First-principles data

[RPBE//rev-vdW-DF2] MoO(OH)Cl_ads → MoOCl_ads + OH_ads on Mo2N(001) (β phase, Mo/N surface termination) (remark: this method puts whole depositions too far uphill): reaction energy with each species adsorbed separately = 0.15 eV
[optB88-vdW//r2SCAN+rVV10] amorphous SiO2 surface with an OH density of 4.1 nm⁻², reaction OH* + Hthd → thd* + H2O (Hthd = 2,2,6,6-tetramethyl-3,5-heptanedione (enol)), slab cell with a surface area of 1.45 nm² (remark: not checked against measurements; one patch of a glass that a learned potential made; the slab has a lower form): reaction energy to the adsorbed products, relative to the separated reactants = -0.89 eV, ΔE_r for non-interacting reactants going to non-interacting products = -0.48 eV, energy cost of desorbing the volatile by-product = 0.41 eV
[RPBE//rev-vdW-DF2] the reaction Ru(cyclo[C(CHCH3)CHCHCHCHCH])(chd)* → Ru(chd)* + cyclo[C(CHCH3)CHCHCHCHCH]* on Ru(0001), chd: 1,3-cyclohexadiene (remark: this method puts whole depositions too far uphill): reaction energy with each species adsorbed separately = -1.01 eV
[PBE0-D3(BJ) on r2SCAN+rVV10 geometries] hydrogenated amorphous silicon nitride (SiN:H) with 20% H (modelled as Si44N62H26), reaction Si-H + H2 → Si-H + H2 of one molecule with one Si-H bond, at one 1.45 Å bond picked as typical, with the attacked Si bonded to 1 H and 3 N, and the leaving H to 1 Si (remark: the same calculation in r2SCAN+rVV10 missed its lab check on reaction energies; the glass is a bond-switching model; an exchange, so it measures only a rearrangement of the glass): ΔE_r (free gas + empty glass → reacted glass + free gaseous byproduct, < 0 if favorable) = 0.00 eV
[rev-vdW-DF2] the reaction cyclo[C(CH2CH3)(Si)CHCHCHCH]* → (EtCp)* + Si* on Ni-terminated δ-Ni2Si(100) (axes b < a < c) (remark: not checked against measurements; the surface itself rearranges): reaction energy with each species adsorbed separately = 0.09 eV
[r2SCAN+rVV10] clean (111) surface of platinum, reaction HfCp2Me2 → Hf(C5H5)Me2* + C5H5* (HfCp2Me2 = bis(cyclopentadienyl)dimethylhafnium), slab cell with a surface area of 1.07 nm² (remark: not checked against measurements; its electronic state is in doubt): reaction energy to the adsorbed products, relative to the separated reactants = -2.56 eV
[r2SCAN+rVV10//rev-vdW-DF2] *CHCHC + *O → *CCHC + *OH on Rh(111) (remark: not checked against measurements; the slab's lower magnetic state isn't used): reaction energy with each species adsorbed separately = 0.48 eV
[rev-vdW-DF2//r2SCAN+rVV10] amorphous InGaZnO4 with 6.9 OH per nm², reaction O-H* + Ru(EtCp)2 → O-Ru(EtCp)* + EtCpH (Ru(EtCp)2 = bis(ethylcyclopentadienyl)ruthenium), 1.16 nm² cell (remark: not checked against measurements; one patch of a glass that a learned potential made; the slab has a lower form): reaction energy to the adsorbed products, relative to the separated reactants = 0.10 eV, ΔE_r for non-interacting reactants going to non-interacting products = 1.79 eV, annealed-surface reaction energy, separated reactants to separated products = 1.50 eV, energy cost of desorbing the volatile by-product = 1.69 eV
[r2SCAN+rVV10] hydrogenated amorphous silicon carbonitride (SiCN:H) with 39% H (modelled as Si36N22C28H54), reaction Si-C + NH3 → Si-NH2 + H-C of one molecule with one Si-C bond, at one 1.92 Å bond picked for a low transition state, with the attacked Si bonded to 2 N and 2 C, and the leaving C to 1 H and 3 Si at angles of 93°, 102° and 146° to the bond (remark: this method missed its lab check on reaction energies; the glass is a bond-switching model): reaction energy relative to the gas-phase molecule and the pristine glass (negative = exothermic) = -0.58 eV
[optB88-vdW//rev-vdW-DF2] reaction Ni(acac)* + H* → Ni* + Hacac* on Ni(111), Hacac: acetylacetone (enol), acac: acetylacetonate (remark: this method puts whole depositions too far uphill): reaction energy with each species adsorbed separately = 0.93 eV
[RPBE//r2SCAN+rVV10] TiN(111) + 1 ML O (next-layer N sites) + 1/3 ML H (on O), reaction O-H* + AlMe2(OiPr) → O-AlMe(OiPr)* + CH4 (AlMe2(OiPr) = isopropoxodimethylaluminium), slab cell with a surface area of 0.93 nm² (remark: not checked against measurements): ΔE_r for non-interacting reactants going to non-interacting products = -1.78 eV
[rev-vdW-DF2] the reaction Al(iPr-amd)* → Al* + iPr-amd* on Al/Ni-terminated NiAl(110), iPr-amd: N,N'-diisopropylacetamidinate (remark: this method puts whole depositions too far uphill): reaction energy with each species adsorbed separately = 1.29 eV
[optB88-vdW//rev-vdW-DF2] c-[CCCHCHCHCH]* + O* → c-[CCCCHCHCH]* + OH* on Ir(111) (remark: not checked against measurements): reaction energy with each species adsorbed separately = 0.93 eV
[RPBE//rev-vdW-DF2] step with initial state CO* and final state C* + O* on Mo (321) (remark: not checked against measurements): reaction energy with each species adsorbed separately = -1.21 eV
[r2SCAN+rVV10] clean (110) surface of tungsten, reaction [S]* + MoCl5 → Cl* + [S]MoCl4* at a full inhibitor layer of benzenethiol (bound by PhSH → C6H5* + S* + ½ H2; 2.0 per nm²), slab cell with a surface area of 1.48 nm² (remark: not checked against measurements): reaction energy to the adsorbed products, relative to the separated reactants = -2.36 eV, ΔE_r for non-interacting reactants going to non-interacting products = 1.27 eV
[RPBE//r2SCAN+rVV10] m-HfO2(001) surface hydroxylated with 7.6 bridge-bonded OH per nm², reaction O-H* + O-Hf(C5H5)(NMe2)2* → (O)2Hf(C5H5)(NMe2)* + HNMe2 (later ligand exchange; following O-H* + HfCp(NMe2)3 → O-Hf(C5H5)(NMe2)2* + HNMe2; the grafted Hf is bonded to two O and one OH of the surface), lateral cell area of 1.06 nm² (remark: not checked against measurements): E_rxn to fully separated products = -1.36 eV, reaction energy to the separated products at the best site found = -1.56 eV, ΔE_rxn (adsorbed products, before desorption) = -1.44 eV, energy needed to release the adsorbed product into the gas phase = 0.08 eV
[RPBE//r2SCAN+rVV10] hydroxylated α-Al2O3(0001), with 15.3 bridging OH per nm², reaction O-H* + O-HfCl3* → (O)2HfCl2* + HCl (later ligand exchange; following O-H* + HfCl4 → O-HfCl3* + HCl; the grafted Hf is bonded to one O and two OH of the surface), 1.37 nm² cell (remark: not checked against measurements): E_rxn to fully separated products = 1.44 eV, reaction energy to the separated products at the best site found = 1.20 eV, ΔE_rxn (adsorbed products, before desorption) = 1.24 eV, energy needed to release the adsorbed product into the gas phase = 0.19 eV
[RPBE//rev-vdW-DF2] elementary step Ru(cyclo[CH2CHCHCHCHCH])(CO)3* → Ru(CO)3* + cyclo[CH2CHCHCHCHCH]* over RuAl(100) with Al termination (remark: this method puts whole depositions too far uphill): reaction energy with each species adsorbed separately = -2.31 eV
[RPBE//rev-vdW-DF2] *CH3CCH → *CH2CCH + *H on theta-CuAl2(001) (Al-terminated) (remark: not checked against measurements): reaction energy with each species adsorbed separately = 0.32 eV
[r2SCAN+rVV10] Si2N2O (amorphous), reaction Si-O + HBr → Si-Br + H-O of one molecule with one Si-O bond, one bond selected for low E_TS, r = 1.62 Å, θ(Si–O–Si) = 120°, nearest neighbors of attacked Si: 2 O and 2 N, of leaving O: 2 Si (remark: this method missed its lab check on reaction energies; a learned potential made the glass; the attacked bond doesn't fully break): reaction energy relative to the gas-phase molecule and the pristine glass (negative = exothermic) = 0.59 eV
[optB88-vdW//rev-vdW-DF2] the reaction Hf(N(CH3)2)(Cp)* → Hf(Cp)* + N(CH3)2* on Si-terminated HfSi(210) (axes b < c < a) (remark: this method puts whole depositions too far uphill): reaction energy with each species adsorbed separately = 1.02 eV
[r2SCAN+rVV10//rev-vdW-DF2] reaction Ti(N(CH3)2)2(C2H4)Cl* → Ti(N(CH3)2)2Cl* + C2H4* on Al-terminated Al3Ti(110) (remark: this method puts whole depositions too far uphill): reaction energy with each species adsorbed separately = -0.06 eV
[r2SCAN+rVV10] disordered RuO2 layer on Ru(0001), with 3.8 OH per nm² (a model of ruthenium's native oxide), reaction O-H* + Hf(NMe2)4 → O-Hf(NMe2)3* + HNMe2 (Hf(NMe2)4 = tetrakis(dimethylamido)hafnium) at a full inhibitor layer of (dimethylamino)trimethylsilane (bound by SiMe3(NMe2) + H* → SiC3H9* + C2H7N; 2.5 per nm²), less one molecule per cell,, slab cell with a surface area of 1.57 nm² (remark: not checked against measurements; one patch of a glass that a learned potential made): reaction energy to the adsorbed products, relative to the separated reactants = -2.89 eV, ΔE_r for non-interacting reactants going to non-interacting products = -2.86 eV
[HSE06-D3(BJ)//r2SCAN+rVV10] amorphous Ta2O5 surface with an OH density of 4.7 nm⁻², reaction [C4H9S]* + Hf(NMe2)4 → NMe2* + [C4H9S]Hf(NMe2)3 (Hf(NMe2)4 = tetrakis(dimethylamido)hafnium) at a full inhibitor layer of butanethiol (bound by BuSH + OH* → C4H9S* + H2O; 3.1 per nm²), less one molecule per cell,, slab cell with a surface area of 1.27 nm² (remark: not checked against measurements; one patch of a glass that a learned potential made; the slab has a lower form): reaction energy to the adsorbed products, relative to the separated reactants = -1.55 eV, ΔE_r for non-interacting reactants going to non-interacting products = -0.22 eV
[r2SCAN+rVV10//rev-vdW-DF2] reaction Mo(N(CH3)2)2* + H* → Mo(N(CH3)2)* + HN(CH3)2* on Si-terminated tetragonal MoSi2(112) (remark: this method puts whole depositions too far uphill): reaction energy with each species adsorbed separately = 0.68 eV
[RPBE//r2SCAN+rVV10] hydroxylated tetragonal SrTiO3(001), SrO-ended, with 3.3 OH that bridge two Sr and 3.3 lattice OH per nm², etch step HBr(g) → Br (on 2 Sr) + H (on 1 O) (HBr splitting its H-Br bond, starting over Sr and O), A = 1.21 nm² per surface cell (remark: not checked against measurements; the surface is metastable, as it has a lower form): reaction energy from the separated reactants to the product = -1.58 eV, reaction energy ΔE for the same dissociation step (most stable product found relative to the isolated reactants, possibly bonded differently than in the equation) = -1.57 eV
[rev-vdW-DF2//r2SCAN+rVV10] clean TaC(100), etch step Cl2(g) → 2 Cl (each on 1 Ta) (Cl2 breaking its Cl-Cl bond), A = 1.29 nm² per surface cell (remark: not checked against measurements): reaction energy from the separated reactants to the product = -4.81 eV
[r2SCAN+rVV10] amorphous MoO3 with 4.1 × 10¹⁴ OH/cm² (model of Mo native oxide), reaction Mo(CO)6 → Mo(CO)5* + CO, slab cell with a surface area of 1.46 nm² (remark: not checked against measurements; one patch of a glass that a learned potential made): ΔE_r for non-interacting reactants going to non-interacting products = 0.32 eV
[r2SCAN+rVV10] fluorinated β-Ga2O3 (010) surface with an F coverage of 11.6 nm⁻², ligand transfer F* + NbCl5 → Cl* + NbFCl4, which hands Cl to a top Ga atom (originally bonded to 3 F and 2 O), A = 1.37 nm² per surface cell (remark: not checked against measurements; the ligand ends on another atom; the surface is metastable, as it has a lower form): energy change of reaction, separated reactants to products after desorption = -0.57 eV, energy of the desorbed gaseous product relative to its adsorbed state = 1.02 eV
[rev-vdW-DF2] surface reaction SiCl4_ads → SiCl3_ads + Cl_ads on CoSi2(110), Co/Si termination (remark: not checked against measurements): reaction energy with each species adsorbed separately = -0.99 eV
[rev-vdW-DF2] the reaction cyclo[CH(SiI3)CHCHCHCH]* → (Cp)* + SiI3* on Si-terminated IrSi(011) (axes b < a < c) (remark: not checked against measurements): reaction energy with each species adsorbed separately = -1.05 eV
[RPBE//rev-vdW-DF2] surface reaction CH2CHCHC_ads → CHCHCHC_ads + H_ads on RhAl(110), Al/Rh termination (remark: not checked against measurements): reaction energy with each species adsorbed separately = 0.06 eV